Simulation summary

Within rev-vdW-DF2, the band of the N-C stretch of CH3 bonded to N (mixed with the N-C stretch of CH2 bonded to C and N; skeletal bend at Hf bonded to five N; the higher in wavenumber of 2 such; one mode per cell) at the reacting site after the step N-H* + Hf(NEtMe)4 → N-Hf(NEtMe)3* + HNEtMe on α-cristobalite SiO2(101) with a surface NH2 density of 4.9 nm⁻² (cell area 1.6 nm²) (remark: such values missed their lab check in r2SCAN+rVV10; one of several forms of this termination; the product may have lower forms) is found to have a ν̃_harm of 1104 cm⁻¹.

the fcc Cu(111) / 1 atomic plane of hcp Ti(0001) / fcc Cu(111) junction (written from the bottom layer up, lattice-matched with 4:3:4 surface cells, strains up to 0.4%, close-packed rows misoriented by 30° at the lower interface and 30° at the upper, upper lead a twin of the lower) was studied in DFT (r2SCAN) (remark: an idealized interface; a layer is distorted or partly rebuilt), where its vertical distance between the facing atomic planes of Ti and the Cu above it equals 1.79 Å and its minimum Ti–Cu distance between the Ti and the top Cu equals 2.64 Å.

The initial uptake of tricarbonyl(2,3-dimethylbutadiene)ruthenium after the inhibitor butanal (100 Pa; a layer with a one-molecule gap in each cell wherever it stays) on clean Ru(0001) vs. SiOCH modelled as methylated a-SiO2 with 2.8 Si-CH3/nm² and 1.4 OH/nm² (partial pressure of the precursor: 10 Pa) was studied in transition-state theory on rev-vdW-DF2//r2SCAN+rVV10 (no better than guessing on published processes) (remark: this method missed its lab check on sticking probabilities; first steps on ideal surfaces, not a film's selectivity; one patch of a glass that a learned potential made; the slab may have a lower form; this approach missed its lab check on selectivity; uptake on Ru(0001) may be too high; uptake on SiOCH may be too low), where its log10 of the uptake rate ratio of Ru(0001) to SiOCH at 150 °C equals 14.3.

Within HSE06 ΔSCF on r2SCAN+rVV10 geometries, a surface Ga atom (bonded to 4 O; 1.7 Å below the adsorbate-free surface's top heavy atom; one of 2 alike) beside the adsorbed product of the step O-H* + O-Mg(C5H5)* → (O)2Mg* + CpH (earlier: MgCp2 binds at O-H and loses Cp as CpH) on am-InGaZnO4 with a surface OH concentration of 6.9 per nm² (adsorbate coverage of 0.86 per nm²) (remark: its lab check passed, but had no case like this; one small patch, and a learned potential made the glass; the surface is metastable, as it has a lower form; the product may have lower forms) is found to have a ΔEB(Ga 2p3/2) relative to the substrate line of -0.15 eV.

NO adsorbed on Si-terminated ZrSi2(021) (axes c < a < b) was studied in detailed balance with unit sticking on RPBE//rev-vdW-DF2 (remark: the same calculation in rev-vdW-DF2 missed its lab check on binding energies; the surface itself rearranges), where its log10(k_des/s⁻¹) at 200 °C equals -3.3, its log10(k_des/s⁻¹) at 300 °C equals 0.2 and its log10(k_des/s⁻¹) at 400 °C equals 2.7.

An O atom (bonded to 2 In and 1 Ga; 2.26 Å from the defect) at an O vacancy (charge +2; the missing O was bonded to 2 In, 1 Ga and 1 Zn; nearest metals Ga at 1.7 Å, Zn at 2.1 Å, In at 2.4 Å, In at 2.5 Å and In at 3.5 Å) in amorphous mixed oxide of indium, gallium and zinc in the atomic proportions 2:3:1 was studied in LAK on r2SCAN geometries (remark: such values missed their lab check; a learned potential made the glass; includes a lasting rearrangement of the glass), where its ¹⁷O C_Q equals 5.43 MHz.

Within DFT (r2SCAN), tetragonal WSi2 in I4/mmm, no. 139 (C11b phase, under uniaxial compressive stress along [001]) is found to have a lowest normal-mode frequency of a small supercell at 12% compression strain (center-of-mass translations omitted, negative for an unstable mode) of 3.98 THz and a lowest normal-mode frequency of a small supercell at 16% compression strain (center-of-mass translations omitted, negative for an unstable mode) of -0.36 THz.

Within transition-state theory on rev-vdW-DF2//r2SCAN+rVV10, the reaction Bi (adatom) + P (top layer) → Bi (top layer) + P (adatom) (an adatom's exchange into the top layer) on clean GaP(110) (1.25 nm² cell) (remark: not checked against measurements; a lower path may exist) is found to have a log10 of the rate coefficient for crossing the barrier, in s⁻¹, at 400 °C of -0.6, a log10 of the rate coefficient for crossing the barrier, in s⁻¹, at 550 °C of 1.8 and a log10 of the rate coefficient for crossing the barrier, in s⁻¹, at 700 °C of 3.5.

the reaction SiClF* → SiCl* + F* on Si-terminated Mo3Si(110) was studied in harmonic transition-state theory on r2SCAN+rVV10//rev-vdW-DF2 (remark: the same calculation in rev-vdW-DF2 missed its lab check on barriers), where its log10(kf/s⁻¹) at 200 °C equals 5.2, its log10(kf/s⁻¹) at 300 °C equals 6.5, its log10(kf/s⁻¹) at 400 °C equals 7.5 and its log10 of the reverse rate coefficient in s⁻¹ per surface site at 300 °C, for unit coverages of the reacting species equals 7.1.

NH2O⁻-mediated Si–O bond scission in the SiO2 model cluster Si(OH)2F-OSi(OH)3 in water (plus 3 explicit H2O, etchant conc. 1 M, proceeding associatively) was studied in LC-ωPBE-D3(BJ)/SMD//B3LYP-D4 (remark: this method missed its lab check), where its reactant-complex free energy at 25 °C, referenced to the free reactants equals -43.6 kJ/mol, its relative Gibbs energy of TS1 (Si-O bond forming and H transfer, 25 °C, separated reactants taken as zero) equals -16.8 kJ/mol, its Gibbs free energy of the intermediate (adduct) relative to the separated reactants at 25 °C equals -39.5 kJ/mol, its Gibbs energy at 25 °C of the second transition state, where the silicon–oxygen bond breaks, referenced to infinitely separated reactants equals 19.1 kJ/mol and its ΔG of the product complex vs. separated reactants (25 °C) equals -19.8 kJ/mol.

an intermediate of the gas-phase ligand exchange CoCp(CO)2 + AlH3 → CoH(CO)2 + AlH2Cp (spin multiplicity 1, containing both the breaking and the forming bonds) was studied in ωB97M-V//ωB97X-D3(BJ) (remark: not checked against measurements), where its enthalpy at 298 K with respect to the infinitely separated reactants equals 1.1 kJ/mol.

Within ωB97M-V//ωB97X-D3(BJ), the removal of one hydrogen atom from an isolated SiHClBr molecule to leave SiClBr (remark: not checked against measurements) is found to have a 0 K bond dissociation energy of 1.87 eV.